Computed values

EAM (force field) predicts that TiW4(100) (C2/m) (19.2 Å thick film) has a surface energy of 3.2 J m-2.
SCAN gives α-Ti(0001) (P63/mmc) (9.3 Å thick film) (remark: doubtful: it includes the strain energy of another functional's geometry) a surface energy of 2.2 J m-2. In the lab, Ti (P63/mmc) shows a mean surface energy of 1.7 J/m².
PET-OMat-S (machine-learned potential) gives FeB-type YNi(001) (10.8 Å thick film) a surface energy of 1.2 J m-2.
PBE gives ilmenite-type CdSnO3(0001) (5.0 Å thick film) (remark: doubtful: it includes the strain energy of another functional's geometry) a surface energy of 0.6 J m-2.
PBE predicts that TiGeSi(110) (F222) (8.4 Å thick film) (remark: doubtful: it includes the strain energy of another functional's geometry) has a surface energy of 1.9 J m-2.
MEAM (force field) gives NiCu3(11-20) (R-3m) (6.2 Å thick film) a surface energy of 1.5 J m-2.
AM05 predicts that alpha-LiBi(110) (18.8 Å thick film) (remark: doubtful) has a surface energy of 0.5 J m-2.
PBEsol predicts that InAlN2(11-20) (P3m1) (6.6 Å thick film) has a surface energy of 1.5 J m-2.
MACE-MPA-0 (machine-learned potential) gives CdSnP2(11-20) (R3m) (6.3 Å thick film) a surface energy of 0.5 J m-2.
LAK predicts that InGaAl2Sb4(010) (Cm) (8.8 Å thick film) (remark: doubtful: it includes the strain energy of another functional's geometry) has a surface energy of 0.5 J m-2.
PBE gives the (001) surface of rock-salt LuS (Fm-3m) (15.9 Å film) (remark: doubtful: it includes the strain energy of another functional's geometry) a surface energy of 0.5 J m-2.
SevenNet-0 (machine-learned potential) gives MnP-type PtSi(001) (11.8 Å thick film) a surface energy of 0.8 J m-2.
PET-MAD-S 1.6 (machine-learned potential) gives Hf3ZrN4(11-20) (R-3m) (8.0 Å thick film) a surface energy of 2.8 J m-2.
PBEsol predicts that AlAs(110) (4.0 Å thick film) has a surface energy of 0.7 J m-2.
RPBE gives InGa2Al2As5(010) (Imm2) (8.1 Å thick film) (remark: doubtful: it includes the strain energy of another functional's geometry) a surface energy of 0.5 J m-2.
PBEsol+D3 predicts that AuCuSn2(11-20) (P-3m1) (4.2 Å thick film) (remark: doubtful: it includes the strain energy of another functional's geometry) has a surface energy of 1.3 J m-2.
PET-OMat-S (machine-learned potential) predicts that CdMnZnTe3(010) (Imm2) (6.6 Å thick film) has a surface energy of 0.3 J m-2.
r²SCAN predicts that the (11-20) surface of CrNbC2 (P-6m2) (8.7 Å film) (remark: doubtful: it includes the strain energy of another functional's geometry) has a surface energy of 2.7 J m-2.
PBEsol predicts that the (11-20) surface of Ga5P3As2 (R3m) (5.9 Å film) has a surface energy of 0.8 J m-2.
PBE gives L10 NiCu(110) (3.5 Å thick film) a surface energy of 2.2 J m-2.
PBEsol predicts that YIn2N3(010) (Immm) (7.2 Å thick film) has a surface energy of 0.9 J m-2.
PBE predicts that BaSrF2I2(010) (P21/m) (4.6 Å thick film) (remark: doubtful: it includes the strain energy of another functional's geometry) has a surface energy of 0.3 J m-2.
LDA predicts that VGe2(0001) (P6222) (4.4 Å thick film) (remark: doubtful: it includes the strain energy of another functional's geometry) has a surface energy of 1.8 J m-2.
r2SCAN+D3(BJ) predicts that SrBiO2Cl(100) (Cmcm) (5.7 Å thick film) (remark: doubtful: it includes the strain energy of another functional's geometry) has a surface energy of 1.0 J m-2.
r²SCAN gives MnPd2Li(110) (Fm-3m) (4.3 Å thick film) (remark: doubtful: it includes the strain energy of another functional's geometry) a surface energy of 1.3 J m-2.
MACE-MPA-0 (machine-learned potential) gives the (11-20) surface of ScAuGe (P63mc) (6.5 Å film) (remark: doubtful: the cells may differ in a second way, such as a distortion that only some of them made, so their differences needn't come from the stated change) a surface energy of 1.2 J m-2.
r²SCAN gives fcc Co(111) (4.1 Å thick film) a surface energy of 2.3 J m-2. Experimentally, Co (Fm-3m) has a mean surface energy of 1.95 J/m² (solid at melting point).
SevenNet-l3i5 (machine-learned potential) gives B19 TiAu martensite(110) (3.6 Å thick film) a surface energy of 1.4 J m-2.
MACE-MPA-0 (machine-learned potential) predicts that TiNiGe2(100) (Pmn21) (7.7 Å thick film) has a surface energy of 1.2 J m-2.
AM05 gives Ga3AlN4(11-20) (P3m1) (4.7 Å thick film) (remark: doubtful: it includes the strain energy of another functional's geometry) a surface energy of 2.1 J m-2.
PBEsol gives the (11-20) surface of Cd4SSeTe2 (R3m) (4.4 Å film) a surface energy of 0.2 J m-2.
LDA predicts that the (110) surface of CoNiSi4 (I41/amd) (3.8 Å film) (remark: doubtful: it includes the strain energy of another functional's geometry) has a surface energy of 1.9 J m-2.